First-principles data

HSE06 predicts that Fe3As in Pm-3n has a theoretical band gap of 0.00 eV.

HSE06 gives In2Ga5P7 in R3m a theoretical band gap of 1.77 eV.

HSE06 predicts that In2B2N3As in Imm2 has a theoretical band gap of 0.74 eV.

HSE06+D3 predicts that ordered GaSe0.5S0.5 in Cm (uniaxial strain ∥ [100]: -1%) has a theoretical band gap of 2.07 eV.

rev-vdW-DF2 gives MnPtFe6 in P-6m2 a theoretical band gap of 0.00 eV.

HSE06 predicts that CaCo3SiGe3O12 in R-3 has a theoretical band gap of 3.75 eV.

HSE06 gives In6P3AsSb2 in P3m1 (uniaxial strain ∥ [0001]: -1%) a theoretical band gap of 0.00 eV.

HSE06 gives LiFeBr2I2 in C2 ((001)-plane biaxial strain: +0.75%) a theoretical band gap of 2.65 eV.